DFT results

| Formula | Space group | System | Method | Remark | Result |
|---|---|---|---|---|---|
| a-SiO2 with OH:Si = 1:6 (Si36O75H6 cell) | - | reaction Si-O + HF → Si-F + H-O of one molecule with one Si-O bond, one representative site, d(Si–O) = 1.62 Å, ∠Si–O–Si = 131°, attacked Si bound to 4 O, leaving O to 2 Si | rev-vdW-DF2 on r2SCAN+rVV10 geometries | barely checked against measurements; the glass is a bond-switching model; probably about 0.2 eV too low, to judge by coupled cluster on molecules; the attacked bond doesn't fully break | transition-state energy relative to the gas-phase molecule and pristine glass 0.97 eV; E_a (from the molecule's lowest state next to the bond) 0.65 eV |
| gas-phase unimolecular decomposition of the RuF(CO)3 cation to Ru(CO)3 + F⁺ | - | - | ωB97M-V//ωB97X-D3(BJ) | not checked against measurements | ΔE of dissociation at 0 K 13.73 eV |
| gas-phase reaction Zn(C2H5)(hfac) → Zn + CH3CH2OC(CF3)CHC(CF3)O | - | hfac: hexafluoroacetylacetonate | ωB97M(2)//PBE0-D3(BJ) | not checked against measurements | enthalpy of reaction at 298 K 192.0 kJ mol⁻¹ |
| HCl adsorbed on fluorinated rutile SnO2(110), with 4.7 terminal F and 4.7 bridging F per nm² | - | coverage 0.78 per nm², intact | RPA+rSE@PBEsol//r2SCAN+rVV10 | not checked against measurements; probably bound too strongly, as single excitations are large; depends on the slab's thickness | adsorption energy (negative if bound) -0.35 eV |
| beta-Si3N4 | P63/m | vacancy of N next to interstitial H, charge -1, spin 1/2, on the N site with 3 Si at a mean 1.74 Å, about C1 symmetry, nucleus: Si with 1 H at 1.58 Å and 3 N at 1.74 to 1.77 Å, with the most spin | r2SCAN on HSE06 geometries | this charge is never the stable one | Voronoi atomic spin population ρ 0.297 electrons |
| bare Ta(110) as against amorphous SiO2 with 4.1 × 10¹⁴ OH/cm² | - | initial uptake of MoCl5 with no inhibitor, precursor pressure at the surface 10 Pa | transition-state theory on r2SCAN+rVV10 (no better than guessing on published processes) | this method missed its lab check on sticking probabilities; first steps on ideal surfaces, not a film's selectivity; one patch of a glass that a learned potential made; the slab has a lower form; this approach missed its lab check on selectivity; uptake on SiO2 may be too low; uptake on Ta(110) may be too high | log10 of the uptake rate ratio of Ta(110) to SiO2 at 250 °C 1.0; log10 of the uptake rate ratio of Ta(110) to SiO2 at 400 °C 1.8; log10 of the uptake rate ratio of Ta(110) to SiO2 at 550 °C 2.2 |
| reaction Mo((CH3)3CN)2(N(CH3)2)2* → Mo(CH3C(CH2)(CH3)N)((CH3)3CN)(N(CH3)2)2* + H* on Mo(110) precovered with 9.1 NH per nm² | - | lateral cell area: 1.75 nm² | harmonic transition-state theory on RPBE//rev-vdW-DF2 | the layer rearranges into a higher form than its reference, and a lower one may exist; getting through the layer probably has a higher barrier; may be too fast, as any rise to the separated fragments isn't counted | log10 of the probability of reaction per impinging gas molecule at 300 °C, provided the layer does not block it -47.1 |
| O dangling bond (backed by one Si) with added H near the interface of SiO2 on Si(001) | - | a-SiO2 side of interface 1, d = 4.0 Å | r2SCAN | one site in one model; this method missed its lab check | d(O-H), q = 0 0.963 Å; harmonic O-H stretch wavenumber, charge state 0 3777 1/cm; O-H stretching-mode wavenumber including anharmonicity, charge state 0 3592 1/cm; harmonic O-D stretch wavenumber at charge state 0 2749 1/cm; O-D stretch frequency including anharmonicity, defect charge 0 2651 1/cm |